Formula & Symmetry & Theory & Electron effective mass m* [m0] \\
\hline
ZrGeSi4N8 & Pm & GLLB-SC & 0.60 \\